Task: estimate the r2SCAN meta-GGA result for MoMnNi2P4 in Pmm2, no. 25.
Answer: resistivity times mean free path along worst axis 42.1 ×10⁻¹⁶ Ω m²

Q: What does r2SCAN meta-GGA give for Hf2Mo4Ga3C3 in C2/c?
A: The resistivity times mean free path along worst axis is 40.4 ×10⁻¹⁶ Ω m².

Q: What does r2SCAN meta-GGA give for ScTa3Mn8 in Cm, no. 8?
A: The resistivity times mean free path along worst axis is 49.1 ×10⁻¹⁶ Ω m² and the spin polarisation of current is 0.0 %.

Task: estimate the r2SCAN meta-GGA result for SrCu2Si2 in I4/mmm, no. 139.
Answer: resistivity times mean free path along worst axis 13.9 ×10⁻¹⁶ Ω m²